Within DFT (r2SCAN), CdSe (#216) (pure shear stress on the (111) plane in the [1-10] direction) is found to have a shear stress (true) at 1.4% applied shear strain of 0.15 GPa, a shear stress (true) at 3.5% applied shear strain of 0.38 GPa, a shear stress (true) at 7% applied shear strain of 0.74 GPa, a shear stress (true) at 10.5% applied shear strain of 1.06 GPa, a shear stress (true) at 14% applied shear strain of 1.33 GPa and a shear stress (true) at 17.5% applied shear strain of 1.56 GPa. Within DFT (r2SCAN), TiO2 (#141) (anatase, shearing (010) planes in the [100] direction, other stresses allowed to relax) is found to have a shear stress (true) at 1.4% applied shear strain of 0.91 GPa, a shear stress (true) at 3.5% applied shear strain of 2.28 GPa, a shear stress (true) at 7% applied shear strain of 4.57 GPa, a shear stress (true) at 10.5% applied shear strain of 6.87 GPa and a shear stress (true) at 14% applied shear strain of 9.17 GPa. RhAl (#221) (pure shear stress on the (110) plane in the [1-11] direction) was studied in DFT (PBEsol), where its shear stress (true) at 21% applied shear strain equals 12.1 GPa, its shear stress (true) at 24.5% applied shear strain equals 13.1 GPa, its shear stress (true) at 28% applied shear strain equals 13.6 GPa and its shear stress (true) at 31.5% applied shear strain equals 13.4 GPa. Mo3Al (#223) (Cr3Si-type, (001)[110] shear, other stress components relaxed) was studied in DFT (r2SCAN), where its shear stress (true) at 21% applied shear strain equals 19.5 GPa, its shear stress (true) at 24.5% applied shear strain equals 21.2 GPa, its shear stress (true) at 28% applied shear strain equals 22.3 GPa, its shear stress (true) at 31.5% applied shear strain equals 22.7 GPa, its shear stress (true) at 35% applied shear strain equals 22.3 GPa and its shear stress (true) at 38.5% applied shear strain equals 20.1 GPa. Cu3Sn (#59) (D0a with b < c < a, relaxed shear, slip plane (001), shear direction [010]) was studied in DFT (r2SCAN), where its shear stress (true) at 14% applied shear strain equals 5.43 GPa and its shear stress (true) at 17.5% applied shear strain equals -0.63 GPa. Within DFT (PBEsol), ZrN (#225) ([1-10] shear on (110) at fixed hydrostatic p = 4 GPa, other σij relaxed, σ and ε taken with respect to the unsheared state at p) is found to have a shear stress (true) at 1.4% applied shear strain of 3.40 GPa, a shear stress (true) at 3.5% applied shear strain of 8.54 GPa, a shear stress (true) at 7% applied shear strain of 16.9 GPa and a shear stress (true) at 10.5% applied shear strain of 23.9 GPa. Within DFT (PBEsol), PdSi (#62) (MnP structure with b < a < c, sheared on the (010) plane in the [100] direction, remaining stresses relaxed to zero) is found to have a shear stress (true) at 1.4% applied shear strain of 1.23 GPa, a shear stress (true) at 3.5% applied shear strain of 3.03 GPa, a shear stress (true) at 7% applied shear strain of 5.74 GPa, a shear stress (true) at 10.5% applied shear strain of 7.93 GPa, a shear stress (true) at 14% applied shear strain of 9.29 GPa and a shear stress (true) at 17.5% applied shear strain of 9.90 GPa. SiC (#186) (6H structure, (10-10)[-12-10] shear strain applied, other strain components free to relax) was studied in RPBE, where its shear stress (true) at 1.4% applied shear strain equals 2.62 GPa, its shear stress (true) at 3.5% applied shear strain equals 6.50 GPa, its shear stress (true) at 7% applied shear strain equals 12.7 GPa, its shear stress (true) at 10.5% applied shear strain equals 18.5 GPa, its shear stress (true) at 14% applied shear strain equals 23.6 GPa and its shear stress (true) at 17.5% applied shear strain equals 27.8 GPa. Ru2Al3 (#139) (Os2Al3-type, (001)[010] shear, other stress components relaxed) was studied in DFT (r2SCAN), where its shear stress (true) at 21% applied shear strain equals 17.7 GPa, its shear stress (true) at 22.9% applied shear strain equals 17.8 GPa, its shear stress (true) at 24.5% applied shear strain equals 17.8 GPa, its shear stress (true) at 26.2% applied shear strain equals 17.4 GPa and its shear stress (true) at 28% applied shear strain equals 16.4 GPa. Within rev-vdW-DF2, WS2 (P63/mmc) (2H polytype, in shear on (0001) along [1-100], other stresses relaxed) is found to have a shear stress (true) at 5.7% applied shear strain of 0.58 GPa, a shear stress (true) at 6.1% applied shear strain of 0.56 GPa, a shear stress (true) at 6.6% applied shear strain of 0.53 GPa and a shear stress (true) at 7% applied shear strain of 0.45 GPa. Within RPBE, CoAl (#221) (pure shear stress on the (123) plane in the [11-1] direction) is found to have a shear stress (true) at 1.4% applied shear strain of 1.29 GPa, a shear stress (true) at 3.5% applied shear strain of 3.35 GPa, a shear stress (true) at 7% applied shear strain of 6.54 GPa, a shear stress (true) at 10.5% applied shear strain of 9.44 GPa, a shear stress (true) at 14% applied shear strain of 12.0 GPa and a shear stress (true) at 17.5% applied shear strain of 14.0 GPa. Within DFT (PBEsol), PtAl2 (#225) (fluorite-type, (001)[110] shear at a fixed pressure of 8 GPa, other stresses relaxed, stresses and strains counted from the 8 GPa hydrostatic state) is found to have a shear stress (true) at 1.4% applied shear strain of 0.68 GPa, a shear stress (true) at 3.5% applied shear strain of 1.59 GPa and a shear stress (true) at 7% applied shear strain of 3.20 GPa. LiF (#225) (pure shear stress on the (110) plane in the [1-10] direction) was studied in DFT (PBEsol), where its shear stress (true) at 1.4% applied shear strain equals 0.58 GPa, its shear stress (true) at 3.5% applied shear strain equals 1.43 GPa, its shear stress (true) at 7% applied shear strain equals 2.75 GPa and its shear stress (true) at 10.5% applied shear strain equals 3.88 GPa. Within DFT (r2SCAN), CuZn (#221) (pure shear stress on the (110) plane in the [1-11] direction) (remark: so low a stress is rough, and there may be a later peak) is found to have a shear stress (true) at 7% applied shear strain of 0.58 GPa. TaAl3 (#139) (D0₂₂ type, (001)[010] shear under 2 GPa hydrostatic tension held fixed, remaining stresses relaxed, stress and strain referred to the hydrostatically stretched state) was studied in DFT (PBEsol) (remark: past the first instability in r2SCAN), where its shear stress (true) at 21% applied shear strain equals 15.5 GPa, its shear stress (true) at 24.5% applied shear strain equals 16.3 GPa, its shear stress (true) at 28% applied shear strain equals 16.7 GPa and its shear stress (true) at 31.5% applied shear strain equals 16.4 GPa. BAs (#216) (pure shear stress on the (110) plane in the [001] direction) was studied in RPBE, where its shear stress (true) at 21% applied shear strain equals 25.9 GPa, its shear stress (true) at 23.2% applied shear strain equals 26.3 GPa, its shear stress (true) at 24.5% applied shear strain equals 26.2 GPa, its shear stress (true) at 25.4% applied shear strain equals 25.8 GPa, its shear stress (true) at 26.2% applied shear strain equals 24.8 GPa and its shear stress (true) at 28% applied shear strain equals -1.27 GPa. Co (#194) (pure shear stress on the (0001) plane in the [1-100] direction) was studied in DFT (r2SCAN), where its shear stress (true) at 7.9% applied shear strain equals 3.71 GPa, its shear stress (true) at 8.8% applied shear strain equals 3.77 GPa, its shear stress (true) at 9.2% applied shear strain equals 3.76 GPa and its shear stress (true) at 9.6% applied shear strain equals 3.61 GPa. Cu (#225) (pure shear stress on the (111) plane in the [1-10] direction) was studied in DFT (PBEsol), where its shear stress (true) at 1.4% applied shear strain equals 0.55 GPa, its shear stress (true) at 3.5% applied shear strain equals 1.33 GPa, its shear stress (true) at 7% applied shear strain equals 2.36 GPa, its shear stress (true) at 10.5% applied shear strain equals 2.92 GPa, its shear stress (true) at 12.2% applied shear strain equals 2.98 GPa and its shear stress (true) at 14% applied shear strain equals 2.95 GPa. Pt2Si (#139) (pure shear stress on the (011) plane in the [100] direction) was studied in RPBE, where its shear stress (true) at 1.4% applied shear strain equals 1.32 GPa, its shear stress (true) at 3.5% applied shear strain equals 3.31 GPa, its shear stress (true) at 5.2% applied shear strain equals 4.99 GPa, its shear stress (true) at 6.1% applied shear strain equals 5.81 GPa, its shear stress (true) at 7% applied shear strain equals 6.60 GPa and its shear stress (true) at 7.9% applied shear strain equals 7.28 GPa. GaN (#216) (pure shear stress on the (111) plane in the [11-2] direction) was studied in DFT (PBEsol), where its shear stress (true) at 21% applied shear strain equals 10.3 GPa, its shear stress (true) at 24.5% applied shear strain equals 11.3 GPa, its shear stress (true) at 28% applied shear strain equals 12.2 GPa, its shear stress (true) at 31.5% applied shear strain equals 13.2 GPa, its shear stress (true) at 35% applied shear strain equals 14.1 GPa and its shear stress (true) at 38.5% applied shear strain equals 15.0 GPa. Within DFT (r2SCAN), TaSi2 (#180) (C40 structure, (0001)[-12-10] shear, all other stress components relaxed) is found to have a shear stress (true) at 24.5% applied shear strain of 7.12 GPa. Within r²SCAN+rVV10, WSe2 (#194) (2H structure, (0001)[1-100] shear strain applied, other strain components free to relax) is found to have a shear stress (true) at 6.1% applied shear strain of 0.57 GPa, a shear stress (true) at 7% applied shear strain of 0.48 GPa and a shear stress (true) at 10.5% applied shear strain of -0.10 GPa. RuSi (Pm-3m) (under a constant hydrostatic pressure of 8 GPa, in shear on (110) along [001], other stresses relaxed, stress and strain counted from the hydrostatic state) was studied in DFT (r2SCAN), where its shear stress (true) at 1.4% applied shear strain equals 1.29 GPa, its shear stress (true) at 3.5% applied shear strain equals 3.45 GPa, its shear stress (true) at 7% applied shear strain equals 7.45 GPa and its shear stress (true) at 10.5% applied shear strain equals 11.4 GPa. Within RPBE, GaSb (F-43m) (in shear on (001) along [100], other stresses relaxed) is found to have a shear stress (true) at 1.4% applied shear strain of 0.48 GPa, a shear stress (true) at 3.5% applied shear strain of 1.22 GPa, a shear stress (true) at 7% applied shear strain of 2.37 GPa, a shear stress (true) at 10.5% applied shear strain of 3.49 GPa, a shear stress (true) at 14% applied shear strain of 4.45 GPa and a shear stress (true) at 17.5% applied shear strain of 5.24 GPa. Within RPBE, Ru (#225) (shear plane (111), shear direction [11-2], isotropic tension held at 2 GPa, remaining stresses relaxed, with the hydrostatically expanded crystal as the stress and strain reference) is found to have a shear stress (true) at 1.4% applied shear strain of 1.88 GPa, a shear stress (true) at 3.5% applied shear strain of 4.63 GPa and a shear stress (true) at 7% applied shear strain of 9.30 GPa. Within DFT (r2SCAN), Ni (Fm-3m) (in shear on (110) along [001], other stresses relaxed) (remark: past the first instability in PBEsol) is found to have a shear stress (true) at 35% applied shear strain of 29.7 GPa. Within RPBE, IrO2 (P42/mnm) (rutile-type structure, in shear on (010) along [001], other stresses relaxed) is found to have a shear stress (true) at 21% applied shear strain of 22.1 GPa, a shear stress (true) at 24.5% applied shear strain of 25.1 GPa, a shear stress (true) at 28% applied shear strain of 27.6 GPa, a shear stress (true) at 31.5% applied shear strain of 29.8 GPa, a shear stress (true) at 35% applied shear strain of 31.0 GPa and a shear stress (true) at 38.5% applied shear strain of 31.6 GPa. Ti2N (#136) (anti-rutile-type structure, in shear on (010) along [001], other stresses relaxed) was studied in RPBE, where its shear stress (true) at 18.4% applied shear strain equals 19.3 GPa, its shear stress (true) at 19.2% applied shear strain equals 18.2 GPa and its shear stress (true) at 21% applied shear strain equals 17.9 GPa. CoSi2 (#225) (fluorite-type structure, at 2 GPa hydrostatic tension, shear on (001) along [110] with other stresses relaxed, stress and strain relative to the dilated state) was studied in DFT (PBEsol) (remark: past the first instability in r2SCAN), where its shear stress (true) at 35% applied shear strain equals 24.5 GPa and its shear stress (true) at 38.5% applied shear strain equals 24.0 GPa. Within RPBE, Al3Sc (#221) (L12, (001)[110] shear, remaining stress components relaxed to zero) is found to have a shear stress (true) at 21% applied shear strain of 9.60 GPa. Within RPBE, CdS (#216) (pure shear stress on the (111) plane in the [1-10] direction) is found to have a shear stress (true) at 21% applied shear strain of 2.20 GPa, a shear stress (true) at 24.5% applied shear strain of 2.44 GPa, a shear stress (true) at 28% applied shear strain of 2.63 GPa, a shear stress (true) at 31.5% applied shear strain of 2.77 GPa, a shear stress (true) at 35% applied shear strain of 2.87 GPa and a shear stress (true) at 38.5% applied shear strain of 2.85 GPa. Within DFT (PBEsol), HfB2 (#191) (AlB2-type, (0001)[2-1-10] shear, other stress components relaxed) is found to have a shear stress (true) at 1.4% applied shear strain of 3.87 GPa, a shear stress (true) at 3.5% applied shear strain of 9.61 GPa, a shear stress (true) at 7% applied shear strain of 18.7 GPa, a shear stress (true) at 10.5% applied shear strain of 26.9 GPa, a shear stress (true) at 14% applied shear strain of 33.8 GPa and a shear stress (true) at 17.5% applied shear strain of 39.2 GPa.